{"formula": "GaS", "sg": "R-3m", "case": "Fe substituting for S, 1 in 26", "xc": "PET-OMat-S (machine-learned potential)", "remark": "doubtful: it includes the strain energy of another functional's geometry", "substitution energy [eV]": 4.22}
{"formula": "tetragonal BaWO₄", "case": "point defect Cs_Ba, 1 in 4", "xc": "PBEsol", "substitution energy [eV]": 5.71}
{"formula": "TaWS4", "sg": "Pmmn", "case": "Nb substituting for Ta, 1 in 4", "xc": "vdW-DF-C09", "substitution energy [eV]": -0.08}
{"formula": "MnPt2Se6", "case": "P substituting for Se (next to 1 Mn and 2 Pt) in a sheet, 1 in 18", "xc": "PET-OMat-S (machine-learned potential)", "substitution energy [eV]": 0.87}